Computed values

Within Boltzmann equation in r²SCAN, barium tin oxide (Ba2Sn3O8) (No. 12) is found to have a proportion of κ_L due to wave-like phonon tunnelling at 300 K (Boltzmann equation, r2SCAN) of 3.39 %, a κ_L,max/κ_L,min at 300 K (r2SCAN, BTE) of 1.57, a lattice contribution to the thermal conductivity along the least conducting axis at 300 K, calculated by solving the BTE with the r²SCAN functional of 5.14 W m⁻¹ K⁻¹, an average relative linewidth ⟨Γ/ω⟩ at 300 K from the r2SCAN phonon Boltzmann equation of 1.75 %, an isotropic average of the lattice thermal conductivity tensor at 300 K (Boltzmann transport, r2SCAN meta-GGA) of 6.58 W m⁻¹ K⁻¹ and an average lattice thermal conductivity at 300 K for a grain size of 20 nm (r2SCAN) of 2.3 W m⁻¹ K⁻¹.

Within r²SCAN+rVV10, thallium niobium selenide (TlNbSe3) (No. 14) is found to have a V/N of 26 A^3/atom.

lutetium tantalum oxide (LuTaO4) (No. 13) (temperature: 300) was studied in Boltzmann equation in PET-MAD, on a structure that the potential relaxed and DFT didn't, where its mean LTC at 300 K (phonon Boltzmann equation, machine-learned force field) equals 5.52 W m⁻¹ K⁻¹, its κ_L along the highest-κ_L direction (BTE, MLIP, 300 K) equals 7.07 W m⁻¹ K⁻¹, its κ_L along the lowest-κ direction at 300 K (MLIP, BTE) equals 3.29 W m⁻¹ K⁻¹, its lattice thermal conductivity anisotropy ratio κ_max/κ_min at 300 K (BTE, machine-learned potential) equals 2.15, its average isotopically pure lattice thermal conductivity at 300 K (BTE, machine-learning potential) equals 5.53 W m⁻¹ K⁻¹ and its phonon ⟨Γ/ω⟩ at 300 K (MLIP, BTE) equals 2.20 %.

Within r²SCAN, calcium aluminum zirconium nitride (CaAlZr6N8) (No. 156) is found to have a width of the transparency window above the lowest plasmon of 0.34 eV, a width of the hyperbolic energy window of 0.43 eV, a chroma C* of 77, a perceptual lightness L* of 90, a redness (a*) of -5 and a CIELAB b* of 76.

WTeSe (No. 164) was studied in r²SCAN+rVV10, where its heat of formation equals -0.3 eV/atom.

Within r²SCAN, lutetium chromium thorium oxide (Lu2CrTh3O12) (No. 111) is found to have a V/N of 14 A^3/atom.

Within r²SCAN, PdCuGe (P-62m) is found to have an average interband ε_2 from 800 to 2500 nm of 28.9, an average C_abs/V of a small sphere in water (λ = 700–1350 nm) of 5.1 μm² per μm³ and an average C_abs/V of a small sphere in water (λ = 400–700 nm) of 20.7 μm² per μm³.

BSb3N (No. 150) (wavelength: 633, thickness: 10) was studied in r²SCAN, where its average C_abs/V of a small sphere in water (λ = 400–700 nm) equals 15.9 μm² per μm³, its average C_abs/V of a small sphere in water (λ = 700–1350 nm) equals 2.3 μm² per μm³ and its average interband ε_2 from 800 to 2500 nm equals 77.1.

Within r²SCAN, lithium zinc gallium oxide (LiZn2GaO4) (No. 121) (temperature: 300, grain: 20) is found to have a c-axis phonon thermal conductivity κ_ph at T = 300 K (Boltzmann transport equation, r²SCAN meta-GGA) of 28.56 W m⁻¹ K⁻¹.

CaCr2O7 (P21) was studied in r²SCANh, where its heat of formation equals -2.0 eV/atom.

Within r²SCAN+U, Cm7Mo7O30 (R-3) is found to have an elastic shear modulus of 59 GPa and a Young's modulus (Y) of 154 GPa.

Within ensemble Monte Carlo (on r²SCAN's valleys corrected by HSE06, with an input set by hand), indium gallium selenide (InGaSe3) (No. 9) (bands: hse06, direction: fastest, kelvin: 300, field: 100, length: 50, alpha: 0.43) (remark: with an input chosen by hand) is found to have a maximum of the electron velocity–field curve of 1.39 10⁷ cm/s, a field required for 90% of maximum electron velocity of 19 kV/cm, a field E_peak of maximum electron drift velocity of 25 kV/cm, a drop in electron drift velocity from its peak to its value at twice the peak field of 28 %, an electron drift velocity at 100 kV/cm of 0.79 10⁷ cm/s and an average carrier energy for electrons under a 100 kV/cm applied field of 0.694 eV.

Within r²SCAN, orthorhombic BeSiN2 (Pna21) is found to have a net spin moment of 0.0 μ_B/atom.

ScIn3Ti2Se10 (C2/m) was studied in r²SCAN+rVV10, where its elastic shear modulus equals 23 GPa and its Young's modulus (Y) equals 59 GPa.

Within r²SCAN+rVV10, from the Fermi surface, Sc4Se3S2 (No. 12) is found to have a mean plasma frequency of 3.25 eV.

Na2Sb5O12 (No. 146) was studied in r²SCAN, where its net spin moment equals 0.0 μ_B/atom.